Calculated properties

spin-polarised G0W0 from HSE06 (with PBE+U's spin-orbit coupling added) predicts that CrSbO4 (I4_1md) (start: HSE06) has a band gap by G0W0 from HSE06 with spin-orbit coupling of 3.30 eV, a splitting of the conduction edge between the spins by G0W0 from HSE06 with spin-orbit coupling of 0.00 eV and a margin from the conduction edge up to the lowest empty d level by G0W0 from HSE06 with spin-orbit coupling of 1.39 eV.